First-principles data

[r2SCAN meta-GGA] amorphous In-Ga-Zn-O (In:Ga:Zn = 4:2:3), O atom (bonded to 1 Ga and 2 Zn; to 1 Ga and 3 Zn without the defect; 3.26 Å from the defect) at an O vacancy (charge +2; the missing O was bonded to 1 In, 1 Ga and 2 Zn; nearest metals Zn at 2.3 Å, Zn at 2.3 Å, Ga at 2.9 Å, Ga at 3.2 Å and In at 3.7 Å) (remark: such values missed their lab check; a learned potential made the glass; includes a lasting rearrangement of the glass): ¹⁷O quadrupolar coupling constant C_Q = 5.16 MHz, asymmetry η_Q of the quadrupole coupling tensor = 0.64
[DD-PBE0 on HSE06 geometries] c-Si, Fe_{Si} defect, charge 0, spin 2, about Cs symmetry, nucleus: Si with 4 Si at 2.34 to 2.36 Å, 3.92 Å from the atom with the most spin, mean of 3 alike (remark: the isotropic part lacks core polarization): ²⁹Si a_iso = -4.96 MHz, ²⁹Si anisotropic hyperfine parameter b (with A∥ = a + 2b) = -1.05 MHz
[CCSD(T)//ωB97X-D3(BJ)] the gas-phase dissociative electron attachment e⁻ + GeH2(CF3) → GeH(CF3)⁻ + H (remark: not checked against measurements): reaction threshold energy from thermochemistry at 0 K = 0.58 eV
[r2SCAN ΔSCF on r2SCAN+rVV10 geometries] α-cristobalite SiO2(101) with 2.4 OSiMe3 and 2.4 OH per nm², O atom (in CH2O2; bonded to H and C; donating an H bond to O) of reacted HCOOH (turned into C2H5O2 (with CH3 from the slab, on Si)), coverage 0.61 per nm² (remark: not checked against measurements; one of several forms of this termination; other products may be lower): O 1s BE shift (ref. O bound to H and C in HCOOH gas) = -3.10 eV, initial-state part of the O 1s shift (relative to O bonded to H and C in gaseous HCOOH) = -1.86 eV, final-state (screening) part of the O 1s shift (relative to O bonded to H and C in gaseous HCOOH) = -1.24 eV
[PBEsol on HSE06 geometries] monoclinic HfO2 (P2_1/c), (Vac_{O} + Vac_{O}) complex, charge -3, spin 1/2, on the O site with 4 Hf at a mean 2.20 Å and the O site with 4 Hf at a mean 2.20 Å, about Ci symmetry, nucleus: Hf with 6 O at 2.07 to 2.28 Å, with the most spin, mean of 2 alike: Voronoi spin population of the atom = 0.109 electrons
[optB88-vdW//rev-vdW-DF2] the reaction CpH* → (Cp)* + H* on N/Ti-terminated TiN(100) (remark: the same calculation in rev-vdW-DF2 missed its lab check): E_TS − E_IS, with the adsorbed reactant as initial state = 0.67 eV, energy of the activated complex relative to the reactant in the gas phase = -0.13 eV
[HSE06 ΔSCF on r2SCAN geometries] a-InGaZnO4, In atom (neighbours O at 2.08, 2.10, 2.12, 2.18 and 2.29 Å; nearest metal Ga at 3.12 Å), no defects, quench #1 (remark: not checked against measurements; a learned potential made the glass): In 3d core-level binding energy shift relative to the In average in the defect-free film = -0.25 eV
[RPBE//rev-vdW-DF2] the reaction Al(CH3)2I* → Al(CH3)2* + I* on Al-terminated γ-TiAl(110) (remark: no saddle, as the path falls straight to the products; a reactant or product has no intact minimum; further bonds break past the saddle): maximum energy along the proposed reaction path, relative to the gas-phase reactant = -0.47 eV